DFT results

Crystal & Space group & Method & Bulk modulus [GPa] & measured \\
\hline
α-B$_{6}$O & - & r2SCANh & 241 & bulk modulus 181 GPa \\
CuSe3Br & Pmna & revPBE+D3, Reuss's bound, as under hydrostatic pressure & 26 & - \\